With rev-vdW-DF2, we obtain for the band of the Hf-Cl stretch of Cl bonded to Hf (the lower in wavenumber of 2 such; one mode per cell) at the reacting site before the step O-H* + O-HfCl3* → (O)2HfCl2* + HCl (earlier: HfCl4 binds at O-H and loses Cl as HCl) on a-InGaZnO4 terminated by OH at an areal density of 6.9 nm⁻² (1.2 nm² supercell) (remark: not checked against measurements; one small patch, and a learned potential made the glass; less sure, as it couples to atoms that were held) an IR intensity per cell from the dynamic dipole normal to the surface of 3.9 km/mol.

With DD-PBE0 on HSE06 geometries, we obtain for an Al atom occupying a Si lattice site next to Si on the N site in β-silicon nitride (charge +1, spin 1/2, on the N site with 3 Si at a mean 1.73 Å, about C1 symmetry, nucleus: N with 3 Si at 1.72 to 1.73 Å, 3.09 Å from the atom with the most spin) (remark: this charge is never the stable one) an isotropic hyperfine parameter A_iso of ¹⁴N of 10.7 MHz, a dipolar hyperfine coupling T of ¹⁴N (A∥ = A_iso + 2T) of 2.16 MHz, a C_Q(¹⁴N) of -2.07 MHz and a spin-up minus spin-down electron count in the atom's Voronoi cell of 0.043 electrons.

With DFT-HSE06, we obtain for an As vacancy near the heterointerface of In0.5Al0.5As grown pseudomorphically on In0.5Ga0.5As(001) (0.7 Å into the In0.5Ga0.5As from interface 1, at a site bonded to 1 Al + 1 Ga + 2 In) (remark: one site in one model; this method missed its lab check) an isotropic 115In hyperfine parameter at the most spin-polarized atom in charge state +2 of 414.8 MHz.

With r2SCAN+rVV10, we obtain for a w-AlN(0001) capacitor (Pt(111) electrodes, shorted, V = 0) (8 cation planes thick, fcc Pt strained to fit the film, abrupt single-domain model, with 1/3 N added for each outermost cation at its top interface, polarized away from the top interface) (remark: not checked against measurements; an electrode reconstructed; an electrode reconstructed in the reference capacitor; includes any change in the interface's reconstruction) an excess-N formation energy E_f relative to the stoichiometric interface (μ_N from N2 at 0 K, uncorrected) of 1.12 eV per N added.